compound & system & functional & remark & ¹⁷O C_Q [MHz] \\
\hline
amorphous InGaZnO4 of low density (4.75 g/cm³) & O atom (bonded to 2 In and 1 Ga; 3.18 Å from the defect) at interstitial H (charge +1; as a hydroxyl; nearest metals Ga at 2.4 Å, In at 2.7 Å, Zn at 2.9 Å, In at 2.9 Å and Zn at 3.2 Å) & LAK on r2SCAN geometries & such values missed their lab check; a learned potential made the glass & 4.82 \\